First-principles data

r2SCAN predicts that Ag2BaSe2 (P-3m1, no. 164) has a formation enthalpy of -1.04 eV atom⁻¹. r²SCAN+rVV10 gives ZnCo4Cr3 (R-3m, no. 166) a formation enthalpy of 0.16 eV atom⁻¹. PET-OMAD-S (machine-learned potential) predicts that Hg3ZnSSe2Te (Pmm2, no. 25) has a formation enthalpy of -0.28 eV atom⁻¹. PBEsol gives AuYO2 (P6_3/mmc, no. 194) a formation enthalpy of -2.31 eV atom⁻¹. rVV10 gives NbZrS3Te (P3m1, no. 156) a formation enthalpy of -1.13 eV atom⁻¹. r²SCAN+rVV10 gives Fe4Ni5 (I4/mmm) a formation enthalpy of -0.08 eV atom⁻¹. HSE06 predicts that PtSi2 (Pnnm) has a formation enthalpy of -0.50 eV atom⁻¹. LDA predicts that Ti3NbPd2 (P4/mmm) (remark: doubtful: it includes the strain energy of another functional's geometry) has a formation enthalpy of -0.40 eV atom⁻¹.